{"formula": "MoW2Ru9", "sg": "P-3m1", "xc": "PET-MAD-S 1.6 (machine-learned potential)", "volume [Å3/atom]": 14}
{"formula": "Cu3PtCd8", "sg": "Pm-3m", "xc": "GGA-PBEsol", "volume [Å3/atom]": 20}
{"formula": "Rb3K3TeS2Se3", "sg": "R3", "case": "uniaxially strained by +0.75% along [1-100]", "xc": "r²SCAN", "volume [Å3/atom]": 37}
{"formula": "Pb4SSe2Te", "sg": "P2/m", "xc": "r²SCAN", "volume [Å3/atom]": 30}